[r2SCAN] tetragonal magnesium fluoride (P4₂/mnm, no. 136), rutile-type structure, in shear on (001) along [010], other stresses relaxed (remark: on a k-mesh that may miss the band edges): theoretical E_gap (shear strain = 35%) = 6.74 eV
[HSE06 on r2SCAN geometries] cubic boron arsenide (F4̄3m, no. 216), under a constant hydrostatic tension of 2 GPa, in tension along [111], other stresses relaxed, stress and strain counted from the hydrostatic state (remark: on a coarse k-mesh that may miss the band edges): band gap at the r2SCAN maximum stress = 1.16 eV